InAlP2 (Pmn21) was studied in a search for surface states (r2SCAN) (remark: may differ on a face or cut of like energy), where its calculated intrusion of empty surface bands into the bulk gap equals 0.30 eV, its calculated extension of filled surface states into the gap from the valence band edge equals 0.00 eV and its calculated combined extension of occupied and unoccupied surface states into the gap equals 0.30 eV.
ordered TlIn0.75Al0.25S2 (P63/mmc) was studied in a search for surface states (r2SCAN+rVV10) (remark: a narrow gap among heavy atoms, without spin-orbit coupling), where its calculated intrusion of empty surface bands into the bulk gap equals 0.00 eV, its calculated extension of filled surface states into the gap from the valence band edge equals 0.00 eV and its calculated combined extension of occupied and unoccupied surface states into the gap equals 0.00 eV.
AgCuMgSiTe3Se (Pc) was studied in a search for surface states (r2SCAN+rVV10), where its calculated intrusion of empty surface bands into the bulk gap equals 0.07 eV, its calculated extension of filled surface states into the gap from the valence band edge equals 0.00 eV and its calculated combined extension of occupied and unoccupied surface states into the gap equals 0.07 eV.
rock-salt SrO was studied in a search for surface states (r2SCAN), where its calculated intrusion of empty surface bands into the bulk gap equals 0.61 eV, its calculated extension of filled surface states into the gap from the valence band edge equals 0.19 eV and its calculated combined extension of occupied and unoccupied surface states into the gap equals 0.80 eV.